Calculations on ZnFe2Si in P4/mmm, tetragonal (+4.5% uniaxial strain along [001], other dimensions held) with DFT (PBEsol) yield a calculated band gap of 0.00 eV.

With rev-vdW-DF2, we obtain for SbB2NAs2 in Imm2, orthorhombic (at 2 GPa) a calculated band gap of 0.00 eV.

Calculations on TiRbBr3 in P63/mmc, hexagonal (-0.8% biaxial strain in the (11-20) plane) with DFT-LDA yield a calculated band gap of 0.00 eV.

With PBEsol+DMFT, we obtain for SnAlTi6 in Pmm2, orthorhombic a calculated band gap of 0.00 eV.

Calculations on SnHf2S4Se2 in P3m1, trigonal (+1.5% biaxial strain in the (0001) plane, other dimensions held) with HSE06+D3(BJ) yield a calculated band gap of 1.43 eV.

Calculations on Ti5Se4 in I4/m, tetragonal (at 7.5 GPa) with r²SCAN+SOC yield a calculated band gap of 0.00 eV.

With HSE06 hybrid DFT, we obtain for Co2WSi3 in P-4m2 (+1.6% biaxial strain in the (001) plane) a calculated band gap of 0.77 eV.

With r2SCAN meta-GGA, we obtain for Mn2ScCaGe2 in P-3m1, trigonal (spins parallel) a calculated band gap of 0.00 eV.

Calculations on C14H4S12 in P-1, triclinic (at 6 GPa) with DFT-LDA yield a calculated band gap of 0.43 eV.

With HSE06+D3, we obtain for AgCN in R3m, rhombohedral (-0.5% biaxial strain in the (11-20) plane) a calculated band gap of 4.64 eV.

With HSE06 hybrid DFT, we obtain for Pt2Ge2TeSe in P21 a calculated band gap of 0.56 eV.

Calculations on InV2O6 in C2/m, monoclinic (+2.25% biaxial strain in the (001) plane) with PBEsol+DMFT yield a calculated band gap of 0.00 eV.

With vdW-DF2, we obtain for In7NP6 in R3m, rhombohedral a calculated band gap of 0.00 eV.

With HSE06 hybrid DFT, we obtain for GaZr5HfSb2 in Amm2, orthorhombic (-3% biaxial strain in the (001) plane, other dimensions held) a calculated band gap of 0.00 eV.

With DSH, we obtain for C2N2S in Cmce (on the lattice of C2N2Se) a calculated band gap of 7.80 eV.

Calculations on Ag3SO4F in P-43m, cubic with DD-RSH-CAM yield a calculated band gap of 4.51 eV.

With HSE06 hybrid DFT, we obtain for IrCo7Ti8 in I4/mmm, tetragonal a calculated band gap of 0.00 eV.

With DFT (PBEsol), we obtain for Pt2Mg2Si3 in C2/m, monoclinic (on the lattice of Mg2Ni2Si3) a calculated band gap of 0.00 eV.

Calculations on ScSiSe3 in P-31m, trigonal with DD-PBE0 yield a calculated band gap of 1.97 eV.

Calculations on Sn2IrRhBa in I-4m2, tetragonal (-1.2% biaxial strain in the (100) plane) with DFT (PBEsol) yield a calculated band gap of 0.00 eV.

Calculations on WZnO4 in I41/a, tetragonal with HSE06 hybrid DFT yield a calculated band gap of 3.62 eV.

With HSE06 hybrid DFT, we obtain for TiCaF5 in C2/m, monoclinic (on the lattice of CaCrF5) a calculated band gap of 3.28 eV.

With r2SCAN meta-GGA, we obtain for MnCrSe4 in C2/m, monoclinic a calculated band gap of 0.00 eV.

With WC, we obtain for Ta2PdO6 in P-421m, tetragonal a calculated band gap of 0.00 eV.

Calculations on SnCo4Sc8Sb3 in Cm, monoclinic with DFT (PBEsol) yield a calculated band gap of 0.00 eV.

With DD-RSH-CAM, we obtain for Ge2H8N2 in P21/c a calculated band gap of 5.89 eV.

With PBE0, we obtain for Pb3SnSe4 in C2/m (at 2 GPa) a calculated band gap of 0.78 eV.

Calculations on C5H12O4 in I-4 (at 8 GPa) with rVV10 yield a calculated band gap of 5.22 eV.

Calculations on Al2Cu3Mn in Cmmm, orthorhombic (at 8 GPa) with PBEsol+DMFT yield a calculated band gap of 0.00 eV.

With r2SCAN meta-GGA, we obtain for Sn2Fe2Y in I4/mmm, tetragonal (on the lattice of YPd2Sn2) a calculated band gap of 0.00 eV.

With HSE06 hybrid DFT, we obtain for BaMg2Si2O7 in C2/c (+1.5% biaxial strain in the (001) plane) a calculated band gap of 6.20 eV.

Calculations on LaNiGa3 in I4mm (+0.75% uniaxial strain along [001]) with mBEEF yield a calculated band gap of 0.00 eV.